Computed values

tantalum mononitride (space group P-62m), neutral missing tantalum atom (v_Ta) (6-fold site), 36-atom simulation cell
functional: GGA-PBE
DOS near EF (about ±0.4 eV): 0.195 states/eV per atom

ordered Zr1.5Ti1.5VC2N2 (space group P2/m)
functional: LDA
DOS near EF (about ±0.4 eV): 0.410 states/eV per atom

C54 titanium disilicide (space group Fddd), substitutional hafnium on the titanium site (Hf_Ti), substitution level 1/12
functional: LDA
DOS near EF (about ±0.4 eV): 0.364 states/eV per atom

CoNiAl2 (space group P2/m)
functional: r²SCAN
DOS near EF (about ±0.4 eV): 0.539 states/eV per atom
spin polarization ratio near the Fermi energy: -32.40 %
max. atomic spin moment ms: 1.068 μB

rocksalt yttrium monoselenide, substitutional phosphorus on the selenium site (P_Se), with 25% phosphorus
functional: GGA-PBEsol
remark: doubtful
DOS near EF (about ±0.4 eV): 0.427 states/eV per atom

TaNb2WO8 (space group Cmm2)
functional: r²SCAN
DOS near EF (about ±0.4 eV): 0.386 states/eV per atom

VTaNbC3 (space group P3m1), substitutional hafnium on the niobium site (Hf_Nb), substitution level 1/4
functional: r²SCAN
remark: doubtful: the cells may differ in a second way, such as a distortion that only some of them made, so their differences needn't come from the stated change
DOS near EF (about ±0.4 eV): 0.349 states/eV per atom

Cd5ZnP2Bi2 (space group Cmmm)
functional: PBE+D3
DOS near EF (about ±0.4 eV): 0.169 states/eV per atom

OsFeSb3As (space group Pm), substitutional phosphorus on the antimony site (P_Sb) (next to 2 Fe, 1 Os and 3 Sb), with 8.33% phosphorus
functional: GGA-PBEsol
DOS near EF (about ±0.4 eV): 0.416 states/eV per atom
spin polarization ratio near the Fermi energy: -0.98 %
total magnetic moment per cell: 0.709 μB
max. atomic spin moment ms: 0.443 μB

Mg5Zn (space group P2/m), substitutional silver on the zinc site (Ag_Zn), substitution level 1/4
functional: WC
DOS near EF (about ±0.4 eV): 0.353 states/eV per atom

Ti2HgSn (space group Pmmm), substitutional bismuth on the tin site (Bi_Sn), with 25% bismuth
functional: GGA-PBE
DOS near EF (about ±0.4 eV): 0.806 states/eV per atom

IrRhAl4 (space group I4/mmm), neutral nitrogen interstitial (N_i), 24-atom simulation cell
functional: LAK
DOS near EF (about ±0.4 eV): 0.268 states/eV per atom

TaMoTe4 (space group P-6m2), neutral Te vacancy (next to 3 Ta), 24-atom cell
functional: r2SCAN+rVV10
remark: doubtful
DOS near EF (about ±0.4 eV): 0.351 states/eV per atom

Hf2Mn (space group Fd-3m), Mg substituting for Mn, 1 in 8
functional: LDA
DOS near EF (about ±0.4 eV): 1.008 states/eV per atom

InLiO (space group P4/mmm)
functional: GGA-PBE
DOS near EF (about ±0.4 eV): 0.170 states/eV per atom

Zr3W2Si3 (space group P63/mcm), neutral tungsten-on-zirconium antisite (W_Zr), 32-atom simulation cell
functional: revPBE
DOS near EF (about ±0.4 eV): 0.572 states/eV per atom